DFT results

compound	symmetry	system	method	largest displacement of a host atom [Å]
Hf3TiS8	P2/m	neutral Ti interstitial, 24-atom cell	r2SCAN+D3(BJ)	0.090
ordered Hf0.5Zr0.5O2	P-4m2	neutral oxygen vacancy (VO) (next to 2 Zr), 48 atoms/cell	DFT (PBEsol)	0.175